Task: estimate the DD-PBE0 on HSE06 geometries result for a substitutional iron impurity at the gallium site in wurtzite GaN (P63mc, #186) (charge -1, spin 2, about Cs symmetry, nucleus: N with 3 Ga at 1.90 to 1.91 Å and 1 Fe at 2.06 Å, 2.06 Å from the atom with the most spin).
Answer: isotropic part of the nitrogen-14 hyperfine tensor 2.98 MHz, dipolar hyperfine coupling T of ¹⁴N (A∥ = A_iso + 2T) 0.57 MHz, ¹⁴N NQCC -1.29 MHz and spin density integrated over the atom's Voronoi cell 0.061 electrons

Task: estimate the HSE06 result for the nitrogen vacancy in c-BN (charge +2, spin 1/2, about Td symmetry, nucleus: N with 4 B at 1.49 to 1.61 Å, 1.49 Å from the atom with the most spin, mean of 12 alike).
Answer: isotropic part of the nitrogen-14 hyperfine tensor -0.25 MHz, dipolar hyperfine coupling T of ¹⁴N (A∥ = A_iso + 2T) 0.95 MHz, ¹⁴N NQCC -0.53 MHz, asymmetry parameter η 0.34, spin density integrated over the atom's Voronoi cell 0.013 electrons and integrated p spin density inside the atomic PAW sphere 0.006 electrons